Calculated properties

r2SCAN with semicore states predicts that the 24 Ga atoms in non-crystalline InGaZnO4 formed by cooling at 270 kelvin per picosecond (defect-free, quenched sample 4) (remark: such values missed their lab check; a learned potential made the glass) has a mean abs(C_Q) of Ga-71 over all sites of 16.6 MHz, an average absolute nuclear quadrupole coupling constant (C_Q) of ⁷¹Ga for the 12 sites with 4-fold oxygen coordination of 17.0 MHz and an average absolute nuclear quadrupole coupling constant (C_Q) of ⁷¹Ga for the 11 sites with 5-fold oxygen coordination of 15.3 MHz.
r2SCAN+rVV10 predicts that monoclinic HfO2, space group P21/c, doped with yttrium (6.25% of cation sites) and containing 1.56% compensating oxygen vacancies (clamped to the polar phase's (001) plane at +2% biaxial strain, in its own lowest orientation, one quasi-random Hf30Y2O63 cell) has a cell volume per cation of 34.77 Å³ and a mean of the two in-plane normal stresses (positive in tension) of -0.2 GPa.
PBEsol ΔSCF on r2SCAN+rVV10 geometries predicts that an O atom (in C4H10AlO; bonded to C and Al; accepting an H bond from O) of reacted AlMe2(OiPr) (split into C4H10AlO (on O) and CH3 (on Si)) on am-SiO2 with a surface OH concentration of 4.1 per nm² (coverage 0.69 per nm²) (remark: its lab check passed, but had no case like this; one small patch, and a learned potential made the glass; the surface is metastable, as it has a lower form; other products may be lower) has an O 1s core ionization energy (relative to the vacuum level of the surface with no adsorbate, calibrated using one experimental peak) of 537.53 eV and a ΔBE(O 1s) vs. the substrate peak of -0.63 eV.
rev-vdW-DF2//r2SCAN+rVV10 predicts that the etch step (*O)2(*SiCl)SiCl + HCl(g) → (*O)(*SiCl)SiCl2 + *OH (HCl breaking the Si-O back bond; O inserted in two of its back bonds) on (2×1) Si(100) with one chlorine atom chemisorbed on each atom of the surface dimers (1.18 nm² cell) (remark: r2SCAN+rVV10 missed its lab check on barriers) has an activation barrier relative to the adsorbed reactants of 1.33 eV, a relative TS energy (separated reactants = 0) of 1.18 eV, an activation energy of the reverse reaction of 1.02 eV and an Ea,overall (largest value of later-state energy minus earlier-state energy) of 1.33 eV.